DFT results

Formula, Case, Theory, Remark, C_Q (e²qQ/h) of ⁷¹Ga [MHz], EFG asymmetry parameter η
non-crystalline In–Ga–Zn oxide with [In]:[Ga]:[Zn] = 2:1:3, "Ga atom (bonded to 4 O; 2.38 Å from the defect) at interstitial H (charge +1; as a hydroxyl; nearest metals Ga at 2.4 Å, In at 2.6 Å, In at 2.7 Å, In at 2.8 Å and In at 3.1 Å)", r2SCAN, such values missed their lab check; a learned potential made the glass, 12.2, 0.29